DFT results

r²SCAN+SOC run on rhombohedral Mg6Ga5N [R-3c], neutral native magnesium interstitial, relative to the pure elements, supercell of 24 atoms (remark: doubtful: it includes the strain energy of another functional's geometry) finished: formation energy E_f = 1.35 eV
PBEsol run on Ti2CoIrRh2 [P2/c] finished: average volume per atom = 13.5 Å³ per atom
r2SCAN run on orthorhombic Co13Ni3 [Amm2], neutral cobalt antisite on the nickel site (next to 9 Co and 3 Ni), 32-atom simulation cell finished: mean radial displacement of the defect's first coordination shell (positive outward) = 0.002 Å, largest host-atom relaxation distance = 0.015 Å
r2SCAN run on cubic ZrAuZn2 [Fm-3m], (110) facet, 6.7 Å thin film finished: work function = 4.24 eV
r2SCAN run on ordered Ba0.5Sr0.5F, (11-20) film, slab thickness of about 9 Å, indexed in the ordered cell, Ba atoms nearest the surface replaced with Ra finished: work function = 2.18 eV
PBEsol run on Cu2TeCl6, neutral Cu-on-Te antisite in a sheet, 36-atom cell finished: net magnetic moment of the simulation cell (spin only) = 1 μB, highest spin moment of any atom = 0.392 μB
HSE06+D3 run on triclinic SiAsS [P-1], sheet, 4-layer (remark: doubtful: the cell may not be fully relaxed) finished: calculated band-gap energy = 2.02 eV
PBEsol run on cubic MgInBi [F-43m], (110) facet, 12.4 Å thin film finished: surface energy = 0.51 J/m²
TM run on cubic CuAuSn [F-43m], (110) facet, 8.6 Å thin film (remark: doubtful) finished: electronic density of states near the Fermi level (within about 0.2 eV) = 0.359 states/eV per atom
MACE-MPA-0+D3(BJ) (machine-learned potential) run on rhombohedral YSbO3 [R3m] (remark: doubtful: the cell's symmetry or starting geometry may have kept it from a lower structure) finished: average volume per atom = 17.9 Å³ per atom
r2SCAN run on tetragonal MgMoPd6 [P4/mmm] finished: electronic density of states near the Fermi level (within about 0.4 eV) = 0.543 states/eV per atom
HSE12 run on SrSc4Ni5 [P4/mmm], (110) surface, 6.8 Å film finished: work function = 3.11 eV